Calculated properties

| Crystal | Space group | Method | Bulk modulus [GPa] | measured |
|---|---|---|---|---|
| Ti3C2As | P-3m1 | DFT-r2SCAN | 197 | - |
| Mn8AlSi15O40 | P1 | r2SCAN+U | 132 | - |
| CaZn7Co15GaS32 | R3m | DFT-r2SCAN | 109 | - |
| CaFeSiO5 | C2/c | DFT-r2SCAN | 133 | - |
| LaGdUO6 | Imm2, #44 | DFT-r2SCAN | 179 | - |
| PdTi8Ge4Te8 | R-3m, #166 | DFT-r2SCAN | 61 | - |
| TaW2Co2NiB3 | P21/c, #14 | DFT-r2SCAN | 334 | - |
| SiO2 | Ia-3d | DFT-r2SCAN | 101 | SiO2 (amorphous, fused silica): bulk modulus = 38 GPa |